With RPBE//rev-vdW-DF2, we obtain for Mo(cyclo[C(CHCH3)CHCHCHCHCH])(PhEt) adsorbed on Mo(110) precovered with 9.1 O per nm² (1.75 nm² cell, PhEt: ethylbenzene) (remark: the same calculation in rev-vdW-DF2 missed its lab check on clean surfaces; it binds differently on the clean surface) an adsorption energy relative to that on the clean surface (positive = destabilized) of 2.21 eV.
With rev-vdW-DF2, we obtain for NH2 on Ru(0001) precovered with 1.3 ethylbenzene molecules per nm² (1.59 nm² cell, PhEt: ethylbenzene) (remark: this method missed its lab check on clean surfaces; the clean surface's cell may differ in width) an adsorption energy relative to that on the clean surface (positive = destabilized) of 0.18 eV.
With r2SCAN+rVV10//rev-vdW-DF2, we obtain for Ir(CH3C(O)CC(CH3)O)(acac)2 adsorbed on Ir(111) precovered with 15.5 Si per nm² (1.61 nm² cell, acac: acetylacetonate) (remark: the same calculation in rev-vdW-DF2 missed its lab check on clean surfaces; an adsorbed state may be short-lived; it binds differently on the clean surface) an adsorption energy relative to that on the clean surface (positive = destabilized) of -0.04 eV.
With RPBE//rev-vdW-DF2, we obtain for RhCp(CO)2 adsorbed on Rh(111) precovered with 12.7 H per nm² (1.57 nm² cell) (remark: the same calculation in rev-vdW-DF2 missed its lab check on clean surfaces; it may split as it lands) an adsorption energy relative to that on the clean surface (positive = destabilized) of 0.71 eV.
Calculations on atomic Ti adsorbed on Si-terminated C54-TiSi2(111) precovered with 2.2 Ti(Cp) per nm² (supercell area of 1.82 nm²) with RPBE//rev-vdW-DF2 (remark: the same calculation in rev-vdW-DF2 missed its lab check on clean surfaces; the program warned about an electronic state; the clean surface's cell may differ in width) yield an adsorption energy relative to that on the clean surface (positive = destabilized) of 0.44 eV.